Computed values

Ca2PbF6 in #174; HSE; calculated bandgap energy 5.26 eV
EuWC2 in #62; r²SCAN; V/N 14.0 A^3/atom